DFT results

CoCuTe3 (space group #12) ((001) biaxial strain, ε = -2%) was studied in rev-vdW-DF2, where its longest distance from Co to its first shell of neighbours equals 2.550 Å and its strain normal to the (001) plane equals 2.475 %.